Computed values

| formula | symmetry | case | method | remark | surface energy [J/m2] |
|---|---|---|---|---|---|
| Ta5Co | C2/m, monoclinic | (100) facet, thickness t = 4.8 Å | EAM (force field) | - | 2.48 |
| Zr5Se4 | I4/m, tetragonal | (110) facet, thickness t = 21.9 Å | HSE | doubtful: it includes the strain energy of another functional's geometry | 0.53 |